First-principles data

Si₂CN₄ [Aea2], interstitial ruthenium atom by DD-RSH-CAM => nearest-neighbour Ru–N distance, charge state +3 2.04 angstrom, nearest-neighbour Ru–N distance, charge state +2 2.12 angstrom, nearest-neighbour Ru–N distance, charge state +1 2.19 angstrom, nearest-neighbour Ru–N distance, charge state 0 2.07 angstrom, nearest-neighbour Ru–C distance, charge state -1 1.96 angstrom, nearest-neighbour Ru–C distance, charge state -2 1.90 angstrom